Computed values

monoclinic CsKSnSe₂S (C2/m), 119Sn nuclear gamma resonance (NGR) spectrum by r²SCAN+rVV10 => isomer shift against CaSnO3 or SnO2 (Sn) 1.42 mm/s, quadrupole splitting (Sn) 1.20 mm/s, field gradient Vzz (Sn) -12.8 ×10²¹ V/m², field gradient's asymmetry (Sn) 0.93
La5SnTe4 (I4/m), 119Sn Mössbauer spectrum by r²SCAN+rVV10 => isomer shift against CaSnO3 or SnO2 (Sn) 1.96 mm/s, quadrupole splitting (Sn) -0.29 mm/s, field gradient Vzz (Sn) 3.55 ×10²¹ V/m², field gradient's asymmetry (Sn) 0.00
cubic SrPt₄Sn₁₂ (Im-3), 119Sn nuclear gamma resonance (NGR) spectrum by DFT-r2SCAN => isomer shift against CaSnO3 or SnO2 (Sn) 2.16 mm/s, quadrupole splitting (Sn) -0.87 mm/s, field gradient Vzz (Sn) 9.13 ×10²¹ V/m², field gradient's asymmetry (Sn) 0.97
Mg8RuSn2 (Immm), 119Sn Mössbauer spectrum by DFT-r2SCAN => isomer shift against CaSnO3 or SnO2 (Sn) 1.99 mm/s, quadrupole splitting (Sn) 0.61 mm/s, field gradient Vzz (Sn) -7.27 ×10²¹ V/m², field gradient's asymmetry (Sn) 0.20
TiNiRhSn (I-4m2), 119Sn Mössbauer spectrum by DFT-r2SCAN => isomer shift against CaSnO3 or SnO2 (Sn) 1.27 mm/s, quadrupole splitting (Sn) -0.62 mm/s, field gradient Vzz (Sn) 7.44 ×10²¹ V/m², field gradient's asymmetry (Sn) 0.00
chalcopyrite BeSnAs₂, 119Sn nuclear gamma resonance (NGR) spectrum by DFT-r2SCAN => isomer shift against CaSnO3 or SnO2 (Sn) 1.80 mm/s, quadrupole splitting (Sn) -0.11 mm/s, field gradient Vzz (Sn) 1.33 ×10²¹ V/m², field gradient's asymmetry (Sn) 0.00
La2Au2SnSi (P3m1), 119Sn Mössbauer spectrum by DFT-r2SCAN => isomer shift against CaSnO3 or SnO2 (Sn) 1.71 mm/s, quadrupole splitting (Sn) 0.22 mm/s, field gradient Vzz (Sn) -2.62 ×10²¹ V/m², field gradient's asymmetry (Sn) 0.00
monoclinic Pt₄SnGe (C2/c), 119Sn nuclear gamma resonance (NGR) spectrum by DFT-r2SCAN => isomer shift against CaSnO3 or SnO2 (Sn) 1.64 mm/s, quadrupole splitting (Sn) -1.68 mm/s, field gradient Vzz (Sn) 20.2 ×10²¹ V/m², field gradient's asymmetry (Sn) 0.19
tetragonal Cr₂Ni₉Sn (P4/mmm), 119Sn nuclear gamma resonance (NGR) spectrum by DFT-r2SCAN => isomer shift against CaSnO3 or SnO2 (Sn) 1.38 mm/s, quadrupole splitting (Sn) -0.10 mm/s, field gradient Vzz (Sn) 1.21 ×10²¹ V/m², field gradient's asymmetry (Sn) 0.00
CdSnSbAs (I212121), 119Sn Mössbauer spectrum by r²SCAN+rVV10 => isomer shift against CaSnO3 or SnO2 (Sn) 1.90 mm/s, quadrupole splitting (Sn) 0.27 mm/s, field gradient Vzz (Sn) -3.11 ×10²¹ V/m², field gradient's asymmetry (Sn) 0.63
MgIr2Sn (Fm-3m), 119Sn Mössbauer spectrum by DFT-r2SCAN => isomer shift against CaSnO3 or SnO2 (Sn) 0.96 mm/s, quadrupole splitting (Sn) 0.00 mm/s
Zr6SnSb (Amm2), 119Sn Mössbauer spectrum by DFT-r2SCAN => isomer shift against CaSnO3 or SnO2 (Sn) 1.54 mm/s, quadrupole splitting (Sn) -0.17 mm/s, field gradient Vzz (Sn) 1.97 ×10²¹ V/m², field gradient's asymmetry (Sn) 0.52
trigonal BaSn(AsO₄)₂ (P-3), 119Sn nuclear gamma resonance (NGR) spectrum by DFT-r2SCAN => isomer shift against CaSnO3 or SnO2 (Sn) -0.07 mm/s, quadrupole splitting (Sn) 0.31 mm/s, field gradient Vzz (Sn) -3.77 ×10²¹ V/m², field gradient's asymmetry (Sn) 0.00
rhombohedral Y₂SnTe (R-3m), 119Sn nuclear gamma resonance (NGR) spectrum by r²SCAN+rVV10 => isomer shift against CaSnO3 or SnO2 (Sn) 1.88 mm/s, quadrupole splitting (Sn) 0.01 mm/s, field gradient Vzz (Sn) -0.104 ×10²¹ V/m², field gradient's asymmetry (Sn) 0.00
monoclinic Sr₂Ag₃Sn (Cm), 119Sn nuclear gamma resonance (NGR) spectrum by DFT-r2SCAN => isomer shift against CaSnO3 or SnO2 (Sn) 1.91 mm/s, quadrupole splitting (Sn) -0.57 mm/s, field gradient Vzz (Sn) 6.81 ×10²¹ V/m², field gradient's asymmetry (Sn) 0.13
Ba2InSnO6 (Fm-3m), 119Sn Mössbauer spectrum by DFT-r2SCAN => isomer shift against CaSnO3 or SnO2 (Sn) 0.07 mm/s, quadrupole splitting (Sn) 0.00 mm/s
Na3SnSi3O9F (C2/m), 119Sn Mössbauer spectrum by DFT-r2SCAN => isomer shift against CaSnO3 or SnO2 (Sn) -0.14 mm/s, quadrupole splitting (Sn) -0.32 mm/s, field gradient Vzz (Sn) 3.80 ×10²¹ V/m², field gradient's asymmetry (Sn) 0.15
orthorhombic Ga₂SnSe₄ (Cccm), 119Sn nuclear gamma resonance (NGR) spectrum by r²SCAN+rVV10 => isomer shift against CaSnO3 or SnO2 (Sn) 3.98 mm/s, quadrupole splitting (Sn) -0.30 mm/s, field gradient Vzz (Sn) 3.19 ×10²¹ V/m², field gradient's asymmetry (Sn) 0.90
tetragonal La₅Ni₂Sn (I4/mcm), 119Sn nuclear gamma resonance (NGR) spectrum by DFT-r2SCAN => isomer shift against CaSnO3 or SnO2 (Sn) 1.83 mm/s, quadrupole splitting (Sn) 0.35 mm/s, field gradient Vzz (Sn) -4.21 ×10²¹ V/m², field gradient's asymmetry (Sn) 0.00
BaMgPt2Sn (I-4m2), 119Sn Mössbauer spectrum by DFT-r2SCAN => isomer shift against CaSnO3 or SnO2 (Sn) 1.77 mm/s, quadrupole splitting (Sn) 0.27 mm/s, field gradient Vzz (Sn) -3.22 ×10²¹ V/m², field gradient's asymmetry (Sn) 0.00
monoclinic CsTlSn₂Cl₆ (C2/c), 119Sn nuclear gamma resonance (NGR) spectrum by r²SCAN+rVV10 => isomer shift against CaSnO3 or SnO2 (Sn) 3.45 mm/s, quadrupole splitting (Sn) 1.46 mm/s, field gradient Vzz (Sn) -17.5 ×10²¹ V/m², field gradient's asymmetry (Sn) 0.14
hexagonal BaSr₂Sn₆ (P6/mmm), 119Sn nuclear gamma resonance (NGR) spectrum by DFT-r2SCAN => isomer shift against CaSnO3 or SnO2 (Sn) 2.32 mm/s, quadrupole splitting (Sn) 0.84 mm/s, field gradient Vzz (Sn) -10.1 ×10²¹ V/m², field gradient's asymmetry (Sn) 0.15
monoclinic La₄SnBi₂Se (P2/m), 119Sn nuclear gamma resonance (NGR) spectrum by r²SCAN+rVV10 => isomer shift against CaSnO3 or SnO2 (Sn) 2.02 mm/s, quadrupole splitting (Sn) 0.16 mm/s, field gradient Vzz (Sn) -1.95 ×10²¹ V/m², field gradient's asymmetry (Sn) 0.18
Au7Ga3Sn (C2/m), 119Sn Mössbauer spectrum by DFT-r2SCAN => isomer shift against CaSnO3 or SnO2 (Sn) 2.77 mm/s, quadrupole splitting (Sn) 2.02 mm/s, field gradient Vzz (Sn) -22.8 ×10²¹ V/m², field gradient's asymmetry (Sn) 0.64
monoclinic CsRb₂Sn₂F₇ (C2/m), 119Sn nuclear gamma resonance (NGR) spectrum by DFT-r2SCAN => isomer shift against CaSnO3 or SnO2 (Sn) 3.19 mm/s, quadrupole splitting (Sn) 2.01 mm/s, field gradient Vzz (Sn) -24.2 ×10²¹ V/m², field gradient's asymmetry (Sn) 0.07
La5Sn2 (C2/c), 119Sn Mössbauer spectrum by DFT-r2SCAN => isomer shift against CaSnO3 or SnO2 (Sn) 1.88 mm/s, quadrupole splitting (Sn) 0.53 mm/s, field gradient Vzz (Sn) 5.53 ×10²¹ V/m², field gradient's asymmetry (Sn) 0.98
tetragonal Pd₅Au₂Sn (I4/mmm), 119Sn nuclear gamma resonance (NGR) spectrum by DFT-r2SCAN => isomer shift against CaSnO3 or SnO2 (Sn) 1.55 mm/s, quadrupole splitting (Sn) 0.30 mm/s, field gradient Vzz (Sn) -3.61 ×10²¹ V/m², field gradient's asymmetry (Sn) 0.00
Ag2MgSnTe4 (I-42m), 119Sn Mössbauer spectrum by r²SCAN+rVV10 => isomer shift against CaSnO3 or SnO2 (Sn) 1.92 mm/s, quadrupole splitting (Sn) -0.10 mm/s, field gradient Vzz (Sn) 1.18 ×10²¹ V/m², field gradient's asymmetry (Sn) 0.00
ErAgSn (P63mc), 119Sn Mössbauer spectrum by DFT-r2SCAN => isomer shift against CaSnO3 or SnO2 (Sn) 1.67 mm/s, quadrupole splitting (Sn) -0.47 mm/s, field gradient Vzz (Sn) 5.72 ×10²¹ V/m², field gradient's asymmetry (Sn) 0.00
Mg2Pd4SnBi (R-3m), 119Sn Mössbauer spectrum by DFT-r2SCAN => isomer shift against CaSnO3 or SnO2 (Sn) 1.44 mm/s, quadrupole splitting (Sn) 0.20 mm/s, field gradient Vzz (Sn) -2.46 ×10²¹ V/m², field gradient's asymmetry (Sn) 0.00
Ni12SnGe3 (P4/mmm), 119Sn Mössbauer spectrum by DFT-r2SCAN => isomer shift against CaSnO3 or SnO2 (Sn) 1.43 mm/s, quadrupole splitting (Sn) -0.18 mm/s, field gradient Vzz (Sn) 2.13 ×10²¹ V/m², field gradient's asymmetry (Sn) 0.00
monoclinic MgPt₂Sn₂ (C2/m), 119Sn nuclear gamma resonance (NGR) spectrum by DFT-r2SCAN => isomer shift against CaSnO3 or SnO2 (Sn) 1.76 mm/s, quadrupole splitting (Sn) -0.87 mm/s, field gradient Vzz (Sn) 9.62 ×10²¹ V/m², field gradient's asymmetry (Sn) 0.78